Simulation summary

When the (110) B2 AgSc surface (AgSc-terminated, with AgSc beneath) is calculated with DFT-r2SCAN, the isotropic part of the surface stress tensor (positive for tension) is 1.3 N/m.

We ran DFT-r2SCAN on the (001) NiDySb2 surface (space group P4/nmm) (terminated by a half-occupied layer of Sb, with Dy beneath) and found that its isotropic part of the surface stress tensor (positive for tension) is 1.1 N/m.

We ran DFT-r2SCAN on the (100) arsenopyrite-type FeSbS surface (Sb-terminated, with Fe beneath) and found that its isotropic part of the surface stress tensor (positive for tension) is 1.5 N/m.

We ran DFT-r2SCAN on the (110) U3Si2C2 surface (space group I4/mmm) (U3Si2C2-terminated, with U3Si2C2 beneath) and found that its isotropic part of the surface stress tensor (positive for tension) is 1.4 N/m.

When the (100) BaH2TeO2F4 surface (space group Pmn21) (H-terminated, with OF beneath) is calculated with DFT-r2SCAN, the isotropic part of the surface stress tensor (positive for tension) is 0.2 N/m.

When the (10-10) surface of SrAgBi (space group P63/mmc) (ending in Ag (out of AgBi) over Bi (out of AgBi) and 2 Sr) is calculated with r2SCAN+rVV10, the isotropic part of the surface stress tensor (positive for tension) is -0.1 N/m.

We ran DFT-r2SCAN on the (010) surface of Cr3GeC (space group Cmcm) (ending in Ge over 2 Cr) and found that its isotropic part of the surface stress tensor (positive for tension) is -0.6 N/m.

We ran DFT-r2SCAN on the (100) B2 nickel monosilicide surface (terminated by a half-occupied layer of Ni, with Si beneath) and found that its isotropic part of the surface stress tensor (positive for tension) is -1.8 N/m.

When the (112) tetragonal chromium monoboride surface (space group I41/amd) (B-terminated, with Cr beneath) is calculated with DFT-r2SCAN, the isotropic part of the surface stress tensor (positive for tension) is 3.8 N/m.

When the (010) surface of CoGeTe (space group Pbca) (ending in Ge over Co) is calculated with DFT-r2SCAN, the isotropic part of the surface stress tensor (positive for tension) is -0.8 N/m.

We ran r2SCAN+rVV10 on the (10-10) Bi2MnEr6 surface (space group P-62m) (Er-terminated, with Bi beneath) and found that its isotropic part of the surface stress tensor (positive for tension) is 0.3 N/m.

We ran DFT-r2SCAN on the (141) Ca3Si2As4 surface (space group P21/c) (terminated by 3 Si, with Si beneath) and found that its isotropic part of the surface stress tensor (positive for tension) is 0.4 N/m.

When the (01-12) surface of HgCd2O3 (space group R-3m) (ending in Cd over O) is calculated with DFT-r2SCAN, the isotropic part of the surface stress tensor (positive for tension) is -0.4 N/m.

When the (101) C11b CuZr2 surface (terminated by a half-occupied layer of Cu, with Zr beneath) is calculated with DFT-r2SCAN, the isotropic part of the surface stress tensor (positive for tension) is 1.8 N/m.

We ran DFT-r2SCAN on the (001) surface of NbRuP (space group Pnma) (ending in Ru over P) and found that its isotropic part of the surface stress tensor (positive for tension) is 3.3 N/m.

When the (101) Cd2Sr surface (space group Imma) (terminated by 2 Cd, with Sr beneath) is calculated with DFT-r2SCAN, the isotropic part of the surface stress tensor (positive for tension) is -0.3 N/m.